First-principles data

When Y on Zr's site next to interstitial H in monoclinic ZrO2 (P21/c) (charge -1, spin 1/2, about C1 symmetry, nucleus: Zr with 7 O at 2.05 to 2.29 Å, 5.7 Å from the atom with the most spin) is calculated with DD-PBE0 on HSE06 geometries (remark: hardly checked against measurements for such a metal; this charge is never the stable one; much of the isotropic part may be the PAW potential's error; the isotropic part is numerically unsure by about 3 MHz; the orbital term is left out, and may be large; the isotropic part lacks core polarization), the isotropic ⁹¹Zr hyperfine coupling a is -6.20 MHz.

When La on Hf's site next to La on Zr's site in HfZrO4 (Pc) (polar orthorhombic phase, Hf and Zr in alternate (001) planes, charge -1, spin 1/2, about C1 symmetry, nucleus: Zr with 7 O at 2.03 to 2.26 Å, 2.26 Å from the atom with the most spin) is calculated with PBEsol on HSE06 geometries (remark: this charge is never the stable one; the defect's images may have set the spin's place; the isotropic part is numerically unsure by about 3 MHz; the isotropic part lacks core polarization), the isotropic ⁹¹Zr hyperfine coupling a is 3.55 MHz.